formula & symmetry & system & method & remark & result \\
\hline
Ag2In2SiSe6 & Cc & - & r2SCAN and r2SCAN+rVV10 & - & static dielectric constant κ 11 \\
RuNdAsO & P4/nmm, no. 129 & electrons & r2SCAN with spin–orbit coupling & The undoped crystal's own electrons and holes change the coefficient by 10 μV/K or more up to 10²¹ per cm³ at 300 K, up to 10²¹ at 600 K and up to 10²¹ at 900 K, and the second set's often at heavier doping and lower temperature too. Those values, of which some even have their sign reversed, hang on the overlap, and on giving electrons and holes the same relaxation time. r2SCAN can close a real gap. In the DFT code and without spin-orbit coupling, HSE06 gives these bands no gap & S (900 K, doping 1e+18 cm⁻³) 5 uV/K; S (900 K, doping 1e+19 cm⁻³) 5 uV/K; S (900 K, doping 1e+20 cm⁻³) 5 uV/K; S (900 K, doping 1e+21 cm⁻³) 5 uV/K \\